Calculations on In4Al2P3Sb2As in R3 with HSE06 yield a unit-cell edge length a of 7.306 angstrom, a length of lattice vector c of 21.01 angstrom, a mass per unit volume of 4.744 g/cm³, a mean distance to the closest neighbouring atom of 2.553 angstrom, a shortest Sb–neighbor distance in the first coordination shell of 2.650 angstrom and a maximum first-shell Sb–neighbour separation r_max of 2.761 angstrom.